Computed values

H/Si(100)-(2×1) at 1 ML coverage (one H on each dimerized Si), band of the bend of CH bonded to two C and Hf (the 6th highest in wavenumber of 6 such; 3 modes per cell) at the reacting site after the step Si-H* + HfCp(NMe2)3 → Si-Hf(C5H5)(NMe2)2* + HNMe2, 1.2 nm² supercell
functional: rev-vdW-DF2
remark: the product may have lower forms
intensity-weighted ⟨ν̃_harm⟩: 785 1/cm

hydroxylated (-111) surface of monoclinic HfO2 with 2.3 terminal OH/nm² and 2.3 bridging OH/nm², loss peak (mostly the O-H stretch of OH bonded to Hf) in the infrared difference spectrum (after less before, reacting groups only, field normal to the surface, 20 cm-1 line width) of the step O-H* + HfI4 → O-HfI3* + HI, 1.3 nm² supercell
functional: r2SCAN+rVV10
remark: such values missed their lab check in r2SCAN+rVV10; the product may have lower forms
wave number (harmonic): 3811 1/cm

sapphire (alumina), C_O, charge +3, C1 symmetry, local vibrational mode: the highest of 2
functional: r²SCAN
remark: its lab check passed, but had no case like this
wave number within the harmonic approximation: 1035 1/cm
harmonic vibrational wavenumber after ¹²C → ¹³C isotopic substitution of the defect's C: 1010 1/cm
harmonic LVM frequency with one ¹⁶O located 1.42 Å from the defect C replaced by ¹⁸O: 1022 1/cm

β-phase Si3N4 (0001) surface with areal densities of 6.0 NH2/nm² and 6.0 NH/nm², band of the bend of NH bonded to two Si (one mode per cell) at the reacting site before the step N-MoF5* + NH3 → N-MoF4(NH2)* + HF (earlier: MoF6 binds at N-H and loses F as HF; one surface proton had also moved), 1.5 nm² supercell
functional: PBEsol
remark: such values missed their lab check in r2SCAN+rVV10
wave number (harmonic): 1202 1/cm

alpha-quartz SiO2 (P3221), Mg on Si's site next to interstitial H, charge -1, C1 symmetry, local vibrational mode: the 2nd highest of 3, a bend or wag of H across its bond to O, in a phonon gap
functional: PBEsol at r2SCAN's lattice
remark: its lab check passed, but had no case like this
harmonic vibrational frequency (72-site supercell, single k-point): 987 1/cm